Calculated properties

| formula | symmetry | system | functional | result |
|---|---|---|---|---|
| magnesium copper aluminum oxide MgCuAl4O8 | F-43m, #216 | - | SevenNet-0 (machine-learned potential) | formation energy -2.67 eV per atom |
| TiSiC2 | P3m1, #156 | -1.5% biaxial strain in the (0001) plane | WC | calculated band gap 1.00 eV |